Computed values

DD-PBE0 on HSE06 geometries run on Si-I, complex formed by the iron interstitial and the hydrogen interstitial, charge +1, spin 1, about Cs symmetry, nucleus: Si with 4 Si at 2.35 to 2.38 Å and 1 Fe at 2.83 Å, 2.83 Å from the atom with the most spin, mean of 2 alike finished: atomic spin population (Voronoi partitioning) = -0.005 electrons